Simulation summary

- initially clean Cu(111) surface with S at a coverage of 9.1 × 10¹⁴ cm⁻², recoil ejection of S from the surface, PKA: outermost S with 3 S–Cu bonds to the surface, direction: outward normal, cell: 0.66 nm², temperature: 0 K: r2SCAN molecular dynamics (remark: not checked against measurements) estimated asymptotic outward kinetic energy of S for an initial recoil energy of 6.884 eV 0.17 eV, estimated asymptotic outward kinetic energy of S for an initial recoil energy of 8.805 eV 2.33 eV